DFT results

* Na₂HgO₂(100) surface (space group I4/mmm), 3.5 Å film: GGA-PBE E_vac − E_VBM 3.1 eV
* PbSiGe₂(11-20) surface (space group R3m), 4.2 Å film: GGA-PBE E_vac − E_VBM 4.7 eV
* CaGa₂GeTe(11-20) surface (space group P6₃mc), 4.2 Å film: GGA-PBE E_vac − E_VBM 4.2 eV
* carbon, Si on a lattice site in a sheet, 1 in 32: SCAN (remark: doubtful) E_vac − E_VBM 4.5 eV
* GeSi₅(100) surface (space group Imm2), 7.8 Å film, hydrogen-capped: GGA-PBE E_vac − E_VBM 4.6 eV
* BaAu₂PbO₄(010) surface (space group C2/m), 3.8 Å film: r²SCAN E_vac − E_VBM 5.6 eV
* indium arsenide(001) surface (space group Pa-3), 11.3 Å film: r²SCAN E_vac − E_VBM 5.0 eV; vs experiment: InAs (F-43m): ionisation energy = 5.3 eV (photoemission threshold)
* bismuth sulfide (space group R-3m), sheet, 2 layers: rev-vdW-DF2 E_vac − E_VBM 6.3 eV
* Janus PtSSe (space group P3m1), sheet, 2 layers: PBE+D3(BJ) (remark: doubtful) E_vac − E_VBM 5.7 eV
* ScCl3, sheet: GGA-PBE E_vac − E_VBM 8.2 eV
* HfSiC₂(11-20) surface (space group R3m), 4.9 Å film: GGA-PBEsol E_vac − E_VBM 3.8 eV
* HfSSe (space group P3m1), sheet, 3 layers: LDA (remark: doubtful) E_vac − E_VBM 5.8 eV
* BaSeS (space group Cc), (010) surface, 4.9 Å film: r²SCAN E_vac − E_VBM 5.5 eV
* PbFCl-type lanthanum oxychloride(100) surface, 12.4 Å film: GGA-PBE E_vac − E_VBM 5.7 eV
* LaAgO₂(11-20) surface (space group R-3m), 5.7 Å film: PBE+D3(BJ) E_vac − E_VBM 3.8 eV
* As₂STe₂(010) surface (space group Cm), 3.9 Å film: GGA-PBEsol E_vac − E_VBM 5.4 eV
* tungsten ditelluride, sheet: LAK E_vac − E_VBM 4.6 eV
* chalcopyrite ZnGeAs2 (space group I-42d), (110) surface, 10.2 Å film: optB86b-vdW E_vac − E_VBM 5.1 eV
* In₂TeSe, sheet: GGA-PBEsol (remark: doubtful) E_vac − E_VBM 5.3 eV
* CuPt-ordered In2AsSb (space group R3m), (11-20) surface, 8.9 Å film: WC E_vac − E_VBM 4.7 eV
* MoSTe (space group P-3m1), sheet, 2 layers: LDA E_vac − E_VBM 6.1 eV
* CdSiAs2 (space group R3m), (11-20) surface, 8.2 Å film: GGA-PBEsol E_vac − E_VBM 4.9 eV
* hexagonal Y2O2S (space group P-3m1), (11-20) surface, 7.5 Å film: GGA-PBEsol E_vac − E_VBM 4.6 eV
* Bi₂Te₂Se (space group R-3m), sheet, 1 layer: PBE+D4 E_vac − E_VBM 5.3 eV
* SnSiO₄(010) surface (space group P2₁/c), 4.6 Å film: GGA-PBEsol E_vac − E_VBM 8.1 eV
* SnGeTe₂(110) surface (space group P4/mmm), 6.1 Å film: LDA E_vac − E_VBM 4.1 eV
* rutile GeO2 (space group P42/mnm), (100) surface, 4.5 Å film: PBEsol+D3(BJ) E_vac − E_VBM 8.6 eV
* InGaSe₂ (space group R3m), sheet, 2 layers: PBE+D3(BJ) (remark: doubtful) E_vac − E_VBM 5.4 eV
* Cd₂SSe(11-20) surface (space group R3m), 8.4 Å film: GGA-PBEsol E_vac − E_VBM 5.9 eV
* titanium dioxide, (001) film, about 9 Å thick: GGA-PBEsol E_vac − E_VBM 6.6 eV
* β-GaAlO₃(100) surface (space group C2/m), 11.9 Å film: GGA-PBE E_vac − E_VBM 7.1 eV
* BiSbSTe2 (space group R3m), sheet, 2 layers: PBEsol+D3 (remark: doubtful) E_vac − E_VBM 4.9 eV